| Formula | Case | Method | Remark | Quadrupole coupling C_Q of ⁷¹Ga [MHz] |
|---|---|---|---|---|
| a-InGaZnO4 cooled at a rate of 270 × 10¹² K/s | Ga atom (bonded to 5 O; 3.76 Å from the defect) at interstitial H (charge -1; as a hydroxyl; nearest metals Ga at 2.5 Å, In at 2.7 Å, Zn at 3.0 Å, In at 3.4 Å and In at 3.5 Å) | HSE06 on r2SCAN geometries | such values missed their lab check; a learned potential made the glass; it may ionize in a larger cell; metals trap two of the electrons, and in HSE06 such forms are almost never as stable as charge +1 | -7.7 |